r2SCAN meta-GGA run on CuMnZr4 (P4/mcc) finished: mean atoms-in-molecules (AIM) charge on Zr = 0.67 e, mean atoms-in-molecules (AIM) charge on Mn = -1.30 e, mean atoms-in-molecules (AIM) charge on Cu = -1.37 e
r2SCAN meta-GGA run on PtNi2Zr (I-4m2) finished: mean atoms-in-molecules (AIM) charge on Zr = 1.71 e, mean atoms-in-molecules (AIM) charge on Ni = -0.25 e, mean atoms-in-molecules (AIM) charge on Pt = -1.20 e
r2SCAN meta-GGA run on PdNi8V2 (P-1) finished: mean atoms-in-molecules (AIM) charge on V = 1.13 e, mean atoms-in-molecules (AIM) charge on Ni = -0.22 e, mean atoms-in-molecules (AIM) charge on Pd = -0.50 e
r2SCAN+rVV10 run on LuCmSe3 (Cmcm) finished: mean atoms-in-molecules (AIM) charge on Lu = 1.91 e, ⟨q_Bader⟩(Cm) = 1.79 e, mean atoms-in-molecules (AIM) charge on Se = -1.23 e